Computed values

LAK on r²SCAN geometries run on amorphous multicomponent oxide with In, Ga and Zn cations in a mole ratio of 1:1:2, In atom (bonded to 5 O; 2.77 Å from the defect) at interstitial H (charge +1; as a hydroxyl; nearest metals Zn at 2.2 Å, Zn at 2.5 Å, In at 2.6 Å, In at 2.8 Å and In at 2.8 Å) (remark: such values missed their lab check, which had only other elements; a learned potential made the glass) finished: QCC C_Q for In-115 = -287 MHz
unimolecular rate theory on CCSD(T)//PBE0-D3(BJ) run on gaseous cyclo[C(CH(CH3)2)CH2CH2C(CH3)CHCH], 10 Pa in 100 Pa of N2 (remark: the same calculation in ωB97M-V missed its lab check on main-group rates; faster routes may be missing) finished: log10 of the upper limit to the total single-step unimolecular decomposition rate in s⁻¹ at 100 °C = -20.3, log10 of the upper limit to the total single-step unimolecular decomposition rate in s⁻¹ at 200 °C = -11.9, log10 of the upper limit to the total single-step unimolecular decomposition rate in s⁻¹ at 300 °C = -6.4, log10 of the upper limit to the total single-step unimolecular decomposition rate in s⁻¹ at 400 °C = -2.6, temperature giving an upper bound of 0.01 s⁻¹ on the total first-order rate constant for one-step unimolecular decomposition = 420 °C